Relaxed structures from a DFT study of Si2Cl6 adsorbed on Si-terminated C54-TiSi2(111) precovered with 5.1 I per nm²

They can include metastable forms and reference structures, such as a clean host or a free molecule. Learned potentials proposed many of the starting structures, and made any amorphous part.

A slab (I7Si48Ti24), relaxed in rev-vdW-DF2 with the first 30 atoms held:
79
Lattice="11.8869 0 0 -3.2621 11.4608 0 0 0 22.5" pbc="T T F"
Si 0.07 2.651 6
Si 6.014 2.651 6
Si 2.945 6.471 6
Si 8.889 6.471 6
Si -0.123 10.292 6
Si 5.82 10.292 6
Si 3.042 1.896 6.934
Si 8.986 1.896 6.934
Si -0.026 5.716 6.934
Si 5.917 5.716 6.934
Si 2.849 9.536 6.934
Si 8.792 9.536 6.934
Ti 5.072 0.384 7.256
Ti 11.016 0.384 7.256
Ti 2.004 4.204 7.256
Ti 7.947 4.204 7.256
Ti -1.065 8.024 7.256
Ti 4.879 8.024 7.256
Ti -0.968 3.448 8.19
Ti 4.975 3.448 8.19
Ti 1.907 7.269 8.19
Ti 7.85 7.269 8.19
Ti -1.162 11.089 8.19
Ti 4.782 11.089 8.19
Si 1.062 1.936 8.512
Si 7.005 1.936 8.512
Si 3.937 5.757 8.512
Si 9.88 5.757 8.512
Si 0.868 9.577 8.512
Si 6.812 9.577 8.512
Si 3.969 1.242 9.434
Si 9.906 1.223 9.431
Si 0.9 5.043 9.457
Si 6.83 5.036 9.457
Si -2.163 8.869 9.453
Si 3.771 8.876 9.451
Si 2.91 3.481 9.718
Si 8.82 3.472 9.72
Si -0.176 7.299 9.726
Si 5.768 7.295 9.721
Si 2.681 11.135 9.739
Si 8.643 11.114 9.731
Si -0.045 2.704 10.488
Si 2.832 6.517 10.482
Si 8.777 6.509 10.47
Si -0.237 10.327 10.472
Si 5.726 10.324 10.469
Si 5.935 2.682 10.639
Ti 7.982 1.138 11.112
Ti 1.975 1.152 11.118
Ti -1.084 4.989 11.118
Ti 4.835 4.981 11.121
Ti 1.792 8.802 11.131
Ti 7.745 8.785 11.123
Ti 1.888 4.274 11.94
Ti -1.18 8.075 11.949
Ti 4.781 8.08 11.943
Ti 10.932 0.43 11.961
Ti 5.013 0.503 12.01
Ti 7.801 4.171 11.988
Si 3.821 2.706 12.143
Si 9.813 2.701 12.29
Si 0.704 6.517 12.342
Si 6.648 6.479 12.338
Si 3.6 10.326 12.306
Si -2.359 10.307 12.376
Si 0.265 2.521 12.834
Si 8.973 6.431 12.795
Si 3.044 6.476 12.816
Si -0.022 10.327 12.79
Si 5.926 10.284 12.79
Si 5.851 3.067 13.25
I 9.006 3.635 14.71
I -0.199 7.505 14.746
I 5.762 7.519 14.733
I 2.8 11.309 14.689
I 1.507 3.615 14.847
I 8.557 11.091 14.782
I 5.248 3.567 15.688

A slab (I7Si48Ti24), relaxed in rev-vdW-DF2 with the first 30 atoms held:
79
Lattice="11.8869 0 0 -3.2621 11.4608 0 0 0 22.5" pbc="T T F"
Si 0.07 2.651 6
Si 6.014 2.651 6
Si 2.945 6.471 6
Si 8.889 6.471 6
Si -0.123 10.292 6
Si 5.82 10.292 6
Si 3.042 1.896 6.934
Si 8.986 1.896 6.934
Si -0.026 5.716 6.934
Si 5.917 5.716 6.934
Si 2.849 9.536 6.934
Si 8.792 9.536 6.934
Ti 5.072 0.384 7.256
Ti 11.016 0.384 7.256
Ti 2.004 4.204 7.256
Ti 7.947 4.204 7.256
Ti -1.065 8.024 7.256
Ti 4.879 8.024 7.256
Ti -0.968 3.448 8.19
Ti 4.975 3.448 8.19
Ti 1.907 7.269 8.19
Ti 7.85 7.269 8.19
Ti -1.162 11.089 8.19
Ti 4.782 11.089 8.19
Si 1.062 1.936 8.512
Si 7.005 1.936 8.512
Si 3.937 5.757 8.512
Si 9.88 5.757 8.512
Si 0.868 9.577 8.512
Si 6.812 9.577 8.512
Si 3.959 1.214 9.445
Si 9.901 1.215 9.444
Si -2.171 8.861 9.432
Si 3.777 8.879 9.431
Si 0.906 5.044 9.456
Si 6.847 5.039 9.46
Si 2.895 3.474 9.72
Si 8.855 3.464 9.727
Si -0.173 7.287 9.727
Si 5.75 7.31 9.735
Si 2.721 11.119 9.727
Si 8.628 11.113 9.72
Si -0.054 2.681 10.505
Si 5.888 2.704 10.5
Si 2.827 6.507 10.477
Si 8.796 6.508 10.472
Si -0.233 10.351 10.488
Si 5.743 10.315 10.641
Ti 2.001 1.175 11.129
Ti 7.905 1.16 11.124
Ti -1.089 4.962 11.117
Ti 4.855 4.989 11.11
Ti 1.786 8.789 11.116
Ti 7.794 8.783 11.117
Ti 10.87 0.349 11.982
Ti 4.974 0.455 11.963
Ti 1.905 4.223 11.965
Ti 7.862 4.258 11.951
Ti -1.144 8.07 11.962
Ti 4.813 8.132 12.008
Si 3.641 10.337 12.143
Si 9.764 2.679 12.21
Si 3.878 2.737 12.285
Si 6.676 6.505 12.278
Si -2.257 10.349 12.279
Si 0.721 6.475 12.353
Si 0.161 2.598 12.847
Si 9.017 6.447 12.8
Si 3.052 6.483 12.802
Si 0.079 10.154 12.831
Si 6.215 2.54 12.864
Si 5.671 10.701 13.25
I 5.903 7.532 14.661
I -3.043 11.292 14.706
I 2.916 3.782 14.753
I -0.314 7.224 14.778
I 1.322 11.245 14.847
I 7.45 3.682 14.886
I 5.1 11.201 15.695

A slab (I7Si48Ti24), relaxed in rev-vdW-DF2 with the first 30 atoms held:
79
Lattice="11.8869 0 0 -3.2621 11.4608 0 0 0 22.5" pbc="T T F"
Si 0.07 2.651 6
Si 6.014 2.651 6
Si 2.945 6.471 6
Si 8.889 6.471 6
Si -0.123 10.292 6
Si 5.82 10.292 6
Si 3.042 1.896 6.934
Si 8.986 1.896 6.934
Si -0.026 5.716 6.934
Si 5.917 5.716 6.934
Si 2.849 9.536 6.934
Si 8.792 9.536 6.934
Ti 5.072 0.384 7.256
Ti 11.016 0.384 7.256
Ti 2.004 4.204 7.256
Ti 7.947 4.204 7.256
Ti -1.065 8.024 7.256
Ti 4.879 8.024 7.256
Ti -0.968 3.448 8.19
Ti 4.975 3.448 8.19
Ti 1.907 7.269 8.19
Ti 7.85 7.269 8.19
Ti -1.162 11.089 8.19
Ti 4.782 11.089 8.19
Si 1.062 1.936 8.512
Si 7.005 1.936 8.512
Si 3.937 5.757 8.512
Si 9.88 5.757 8.512
Si 0.868 9.577 8.512
Si 6.812 9.577 8.512
Si 3.965 1.213 9.426
Si 9.913 1.238 9.428
Si 0.901 5.034 9.447
Si 6.839 5.038 9.431
Si -2.169 8.853 9.445
Si 3.785 8.871 9.443
Si 2.894 3.471 9.71
Si 8.864 3.48 9.735
Si -0.146 7.277 9.729
Si 5.776 7.299 9.72
Si 2.716 11.109 9.721
Si 8.636 11.122 9.738
Si 5.914 2.732 10.51
Si 2.825 6.522 10.548
Si 8.793 6.542 10.518
Si -0.222 10.339 10.492
Si 5.723 10.362 10.546
Si -0.015 2.659 10.639
Ti 2.037 1.144 11.109
Ti 7.913 1.167 11.093
Ti -1.08 4.971 11.137
Ti 4.878 5.002 11.106
Ti 1.791 8.8 11.099
Ti 7.747 8.816 11.109
Ti 5.014 0.4 11.99
Ti 10.938 0.408 12.032
Ti 1.883 4.149 11.986
Ti 7.848 4.242 11.988
Ti -1.116 8.044 11.977
Ti 4.763 7.992 12.014
Si 3.923 2.697 12.14
Si 6.806 6.552 12.146
Si 9.817 2.671 12.152
Si 0.877 6.509 12.194
Si -2.235 10.327 12.243
Si 3.744 10.337 12.152
Si 0.118 10.12 12.845
Si 6.224 2.462 12.87
Si 9.101 6.314 12.887
Si 3.156 6.247 12.968
Si 6.018 10.124 12.959
Si -0.03 2.998 13.266
I -2.979 11.379 14.654
I 3.083 4.332 14.84
I 7.421 3.58 14.876
I -1.562 7.463 14.887
I 5.63 8.189 14.881
I 1.401 11.155 14.908
I -0.646 3.497 15.707

A slab (I7Si48Ti24), relaxed in rev-vdW-DF2 with the first 30 atoms held:
79
Lattice="11.8869 0 0 -3.2621 11.4608 0 0 0 22.5" pbc="T T F"
Si 0.07 2.651 6
Si 6.014 2.651 6
Si 2.945 6.471 6
Si 8.889 6.471 6
Si -0.123 10.292 6
Si 5.82 10.292 6
Si 3.042 1.896 6.934
Si 8.986 1.896 6.934
Si -0.026 5.716 6.934
Si 5.917 5.716 6.934
Si 2.849 9.536 6.934
Si 8.792 9.536 6.934
Ti 5.072 0.384 7.256
Ti 11.016 0.384 7.256
Ti 2.004 4.204 7.256
Ti 7.947 4.204 7.256
Ti -1.065 8.024 7.256
Ti 4.879 8.024 7.256
Ti -0.968 3.448 8.19
Ti 4.975 3.448 8.19
Ti 1.907 7.269 8.19
Ti 7.85 7.269 8.19
Ti -1.162 11.089 8.19
Ti 4.782 11.089 8.19
Si 1.062 1.936 8.512
Si 7.005 1.936 8.512
Si 3.937 5.757 8.512
Si 9.88 5.757 8.512
Si 0.868 9.577 8.512
Si 6.812 9.577 8.512
Si 3.97 1.214 9.439
Si 9.912 1.238 9.433
Si -2.186 8.863 9.442
Si 3.781 8.868 9.441
Si 0.889 5.031 9.454
Si 6.844 5.043 9.456
Si 2.88 3.471 9.716
Si 8.854 3.476 9.718
Si -0.172 7.29 9.729
Si 5.763 7.302 9.73
Si 2.714 11.106 9.724
Si 8.631 11.13 9.737
Si 5.9 2.718 10.493
Si 2.829 6.506 10.475
Si 8.775 6.511 10.476
Si -0.23 10.323 10.478
Si 5.707 10.337 10.509
Si -0.012 2.67 10.641
Ti 2.04 1.14 11.114
Ti 7.906 1.163 11.1
Ti -1.104 4.968 11.116
Ti 4.862 4.998 11.114
Ti 1.799 8.783 11.123
Ti 7.746 8.799 11.143
Ti 7.837 4.266 11.946
Ti 5.004 0.439 11.964
Ti 10.96 0.468 12.017
Ti 1.857 4.163 11.98
Ti -1.139 8.085 11.962
Ti 4.756 8.071 11.965
Si 9.777 2.687 12.143
Si 3.643 10.342 12.201
Si 3.886 2.713 12.26
Si 0.711 6.465 12.338
Si 6.65 6.516 12.342
Si -2.272 10.349 12.283
Si 6.232 2.498 12.845
Si 3.026 6.423 12.806
Si 8.986 6.482 12.806
Si 0.064 10.211 12.823
Si 5.94 10.291 12.848
Si -0.081 3.049 13.259
I 3.092 3.722 14.69
I -0.268 7.39 14.742
I -3.092 11.306 14.687
I 5.76 7.494 14.758
I 7.461 3.556 14.863
I 1.466 11.236 14.877
I -0.673 3.503 15.709

A slab (Cl6I7Si50Ti24), relaxed in rev-vdW-DF2 with the first 30 atoms held:
87
Lattice="11.8869 0 0 -3.2621 11.4608 0 0 0 27.5" pbc="T T F"
Si 0.07 2.651 6
Si 6.014 2.651 6
Si 2.945 6.471 6
Si 8.889 6.471 6
Si -0.123 10.292 6
Si 5.82 10.292 6
Si 3.042 1.896 6.934
Si 8.986 1.896 6.934
Si -0.026 5.716 6.934
Si 5.917 5.716 6.934
Si 2.849 9.536 6.934
Si 8.792 9.536 6.934
Ti 5.072 0.384 7.256
Ti 11.016 0.384 7.256
Ti 2.004 4.204 7.256
Ti 7.947 4.204 7.256
Ti -1.065 8.024 7.256
Ti 4.879 8.024 7.256
Ti -0.968 3.448 8.19
Ti 4.975 3.448 8.19
Ti 1.907 7.269 8.19
Ti 7.85 7.269 8.19
Ti -1.162 11.089 8.19
Ti 4.782 11.089 8.19
Si 1.062 1.936 8.512
Si 7.005 1.936 8.512
Si 3.937 5.757 8.512
Si 9.88 5.757 8.512
Si 0.868 9.577 8.512
Si 6.812 9.577 8.512
Si 3.968 1.213 9.427
Si 9.912 1.237 9.431
Si 0.899 5.033 9.447
Si 6.841 5.038 9.436
Si -2.168 8.854 9.441
Si 3.784 8.871 9.439
Si 2.893 3.471 9.711
Si 8.867 3.479 9.738
Si -0.146 7.277 9.727
Si 5.768 7.298 9.712
Si 2.718 11.109 9.728
Si 8.635 11.121 9.735
Si 5.915 2.734 10.512
Si 2.824 6.521 10.547
Si 8.799 6.541 10.51
Si -0.218 10.344 10.493
Si 5.714 10.355 10.542
Si -0.02 2.659 10.639
Ti 2.034 1.146 11.103
Ti 7.912 1.166 11.101
Ti -1.083 4.97 11.14
Ti 4.872 5.001 11.101
Ti 1.794 8.801 11.101
Ti 7.754 8.814 11.101
Ti 5.014 0.404 11.996
Ti 10.946 0.414 12.028
Ti 1.877 4.149 11.989
Ti 7.847 4.252 11.984
Ti -1.116 8.044 11.974
Ti 4.759 7.987 12.003
Si 3.919 2.7 12.138
Si 6.801 6.554 12.143
Si 9.805 2.669 12.162
Si 0.875 6.509 12.189
Si -2.23 10.327 12.238
Si 3.735 10.331 12.18
Si 0.123 10.105 12.843
Si 6.222 2.475 12.872
Si 9.098 6.33 12.881
Si 6.025 10.124 12.929
Si 3.152 6.247 12.97
Si -0.039 2.997 13.269
I -2.969 11.369 14.645
I 5.8 7.949 14.795
I 7.336 3.716 14.865
I 3.04 4.351 14.854
I -1.535 7.455 14.89
I 1.309 11.191 14.908
I -0.686 3.461 15.711
Cl 8.348 0.217 15.929
Cl 3.011 8.565 17.686
Si 5.439 11.223 17.898
Cl 7.038 9.952 18.042
Cl 5.25 0.111 18.742
Si 3.524 10.212 18.789
Cl 9.098 1.487 18.927
Cl 3.884 9.658 20.727

A slab (Cl6I7Si50Ti24), relaxed in rev-vdW-DF2 with the first 30 atoms held:
87
Lattice="11.8869 0 0 -3.2621 11.4608 0 0 0 27.5" pbc="T T F"
Si 0.07 2.651 6
Si 6.014 2.651 6
Si 2.945 6.471 6
Si 8.889 6.471 6
Si -0.123 10.292 6
Si 5.82 10.292 6
Si 3.042 1.896 6.934
Si 8.986 1.896 6.934
Si -0.026 5.716 6.934
Si 5.917 5.716 6.934
Si 2.849 9.536 6.934
Si 8.792 9.536 6.934
Ti 5.072 0.384 7.256
Ti 11.016 0.384 7.256
Ti 2.004 4.204 7.256
Ti 7.947 4.204 7.256
Ti -1.065 8.024 7.256
Ti 4.879 8.024 7.256
Ti -0.968 3.448 8.19
Ti 4.975 3.448 8.19
Ti 1.907 7.269 8.19
Ti 7.85 7.269 8.19
Ti -1.162 11.089 8.19
Ti 4.782 11.089 8.19
Si 1.062 1.936 8.512
Si 7.005 1.936 8.512
Si 3.937 5.757 8.512
Si 9.88 5.757 8.512
Si 0.868 9.577 8.512
Si 6.812 9.577 8.512
Si 3.976 1.214 9.438
Si 9.914 1.236 9.43
Si 0.891 5.031 9.44
Si 6.837 5.035 9.442
Si -2.171 8.852 9.448
Si 3.782 8.866 9.44
Si 2.881 3.467 9.711
Si 8.862 3.473 9.731
Si -0.151 7.278 9.732
Si 5.766 7.294 9.717
Si 2.718 11.1 9.729
Si 8.632 11.123 9.728
Si 5.912 2.728 10.504
Si 2.817 6.5 10.515
Si 8.775 6.53 10.502
Si -0.214 10.343 10.492
Si 5.703 10.339 10.515
Si -0.014 2.664 10.641
Ti 2.04 1.151 11.099
Ti 7.912 1.156 11.099
Ti -1.1 4.968 11.122
Ti 4.873 5 11.111
Ti 1.793 8.784 11.114
Ti 7.744 8.812 11.108
Ti 5.009 0.414 11.985
Ti 10.965 0.449 12.016
Ti 1.863 4.156 11.974
Ti 7.844 4.261 11.971
Ti 4.775 8.024 11.982
Ti -1.133 8.065 11.97
Si 3.901 2.705 12.234
Si 9.788 2.671 12.154
Si 0.782 6.486 12.2
Si 6.772 6.555 12.237
Si -2.24 10.34 12.225
Si 3.686 10.323 12.194
Si 0.113 10.127 12.842
Si 6.244 2.466 12.855
Si 9.098 6.337 12.864
Si 3.061 6.367 12.871
Si 5.992 10.218 12.862
Si -0.071 3.06 13.257
I -2.952 11.432 14.625
I 3.12 3.788 14.698
I 5.828 7.658 14.752
I 7.39 3.657 14.856
I -1.584 7.507 14.884
I 1.363 11.17 14.908
I -0.666 3.581 15.696
Cl 8.472 0.099 15.865
Si 4.921 11.006 17.819
Cl 7.883 8.97 17.858
Cl 3.738 9.336 17.895
Cl 11.456 0.748 18.621
Cl 7.261 1.087 18.805
Si 6.998 10.559 18.803
Cl 6.72 10.114 20.782

A slab (Cl6I7Si50Ti24), relaxed in rev-vdW-DF2 with the first 30 atoms held:
87
Lattice="11.8869 0 0 -3.2621 11.4608 0 0 0 27.5" pbc="T T F"
Si 0.07 2.651 6
Si 6.014 2.651 6
Si 2.945 6.471 6
Si 8.889 6.471 6
Si -0.123 10.292 6
Si 5.82 10.292 6
Si 3.042 1.896 6.934
Si 8.986 1.896 6.934
Si -0.026 5.716 6.934
Si 5.917 5.716 6.934
Si 2.849 9.536 6.934
Si 8.792 9.536 6.934
Ti 5.072 0.384 7.256
Ti 11.016 0.384 7.256
Ti 2.004 4.204 7.256
Ti 7.947 4.204 7.256
Ti -1.065 8.024 7.256
Ti 4.879 8.024 7.256
Ti -0.968 3.448 8.19
Ti 4.975 3.448 8.19
Ti 1.907 7.269 8.19
Ti 7.85 7.269 8.19
Ti -1.162 11.089 8.19
Ti 4.782 11.089 8.19
Si 1.062 1.936 8.512
Si 7.005 1.936 8.512
Si 3.937 5.757 8.512
Si 9.88 5.757 8.512
Si 0.868 9.577 8.512
Si 6.812 9.577 8.512
Si 3.971 1.218 9.416
Si 9.916 1.239 9.433
Si 0.874 5.024 9.425
Si 6.851 5.037 9.443
Si -2.165 8.882 9.456
Si 3.796 8.853 9.461
Si 2.877 3.472 9.724
Si 8.857 3.475 9.721
Si -0.169 7.292 9.7
Si 5.791 7.286 9.731
Si 2.704 11.102 9.732
Si 8.629 11.131 9.728
Si 5.905 2.705 10.497
Si 2.841 6.521 10.498
Si 8.75 6.527 10.52
Si -0.199 10.333 10.521
Si 5.71 10.336 10.492
Si 0.004 2.681 10.669
Ti 2.053 1.137 11.061
Ti 7.926 1.164 11.12
Ti -1.11 4.986 11.089
Ti 4.859 4.984 11.114
Ti 1.81 8.791 11.102
Ti 7.725 8.818 11.122
Ti 7.804 4.26 11.936
Ti 4.97 0.364 11.986
Ti 10.986 0.501 12.023
Ti 1.884 4.154 12.014
Ti -1.146 8.024 11.963
Ti 4.778 8.05 11.971
Si 9.774 2.713 12.144
Si 0.827 6.491 12.133
Si 6.739 6.55 12.198
Si -2.24 10.333 12.203
Si 3.893 2.665 12.284
Si 3.638 10.31 12.337
Si 6.221 2.461 12.847
Si 5.994 10.275 12.821
Si 3.112 6.301 12.862
Si 9.076 6.367 12.86
Si 0.064 10.14 12.926
Si -0.158 3.26 13.265
I 0.262 0.087 14.618
I 2.941 3.366 14.721
I -0.149 8.148 14.798
I 2.75 11.236 14.786
I 7.254 3.773 14.858
I 4.314 7.421 14.904
I -0.801 4.068 15.612
Cl 7.99 7.831 15.696
Cl 6.302 10.087 17.499
Si 7.47 8.406 17.597
Cl -1.45 10.417 18.032
Cl 6.424 6.889 18.494
Cl -1.271 7.134 18.658
Si -2.449 8.804 18.803
Cl 8.978 9.16 20.766

A slab (Cl6I7Si50Ti24), relaxed in rev-vdW-DF2 with the first 30 atoms held:
87
Lattice="11.8869 0 0 -3.2621 11.4608 0 0 0 27.5" pbc="T T F"
Si 0.07 2.651 6
Si 6.014 2.651 6
Si 2.945 6.471 6
Si 8.889 6.471 6
Si -0.123 10.292 6
Si 5.82 10.292 6
Si 3.042 1.896 6.934
Si 8.986 1.896 6.934
Si -0.026 5.716 6.934
Si 5.917 5.716 6.934
Si 2.849 9.536 6.934
Si 8.792 9.536 6.934
Ti 5.072 0.384 7.256
Ti 11.016 0.384 7.256
Ti 2.004 4.204 7.256
Ti 7.947 4.204 7.256
Ti -1.065 8.024 7.256
Ti 4.879 8.024 7.256
Ti -0.968 3.448 8.19
Ti 4.975 3.448 8.19
Ti 1.907 7.269 8.19
Ti 7.85 7.269 8.19
Ti -1.162 11.089 8.19
Ti 4.782 11.089 8.19
Si 1.062 1.936 8.512
Si 7.005 1.936 8.512
Si 3.937 5.757 8.512
Si 9.88 5.757 8.512
Si 0.868 9.577 8.512
Si 6.812 9.577 8.512
Si 6.854 5.031 9.435
Si 0.906 5.058 9.434
Si 3.748 8.838 9.424
Si -2.174 8.851 9.436
Si 3.962 1.211 9.457
Si 9.927 1.203 9.457
Si 8.857 3.449 9.725
Si 2.883 3.482 9.729
Si -0.154 7.294 9.732
Si 5.752 7.287 9.723
Si 2.724 11.097 9.734
Si 8.663 11.105 9.729
Si -0.052 2.698 10.512
Si 5.921 2.695 10.491
Si 8.779 6.542 10.505
Si 5.679 10.322 10.508
Si -0.26 10.357 10.517
Si 2.872 6.49 10.652
Ti 7.92 1.141 11.108
Ti 1.966 1.173 11.113
Ti -1.101 4.982 11.102
Ti 4.927 4.962 11.092
Ti 1.774 8.799 11.123
Ti 7.735 8.824 11.122
Ti 5.005 0.418 11.977
Ti 10.919 0.411 11.969
Ti 7.877 4.224 11.976
Ti 1.958 4.298 12.017
Ti 4.748 7.977 12.005
Ti -1.187 8.089 11.974
Si 0.758 6.509 12.141
Si 3.886 2.698 12.204
Si 9.805 2.684 12.184
Si 3.696 10.331 12.208
Si -2.236 10.398 12.204
Si 6.773 6.511 12.275
Si 6.238 2.497 12.845
Si 0.244 2.62 12.85
Si 9.121 6.269 12.854
Si 0.083 10.146 12.876
Si 5.986 10.136 12.871
Si 2.752 6.947 13.259
I 3.196 3.833 14.605
I 5.854 7.272 14.714
I 7.562 3.471 14.905
I -1.719 7.504 14.879
I 7.156 11.316 14.92
I 1.23 11.357 14.893
I 2.122 7.448 15.69
Cl -0.495 3.945 16.003
Cl 1.289 1.336 17.152
Si 0.061 2.893 17.675
Cl 3.122 4.611 18.476
Cl 10.26 2.164 18.579
Si 1.209 4.317 19.141
Cl 0.224 6.11 19.243
Cl 1.267 3.455 20.997
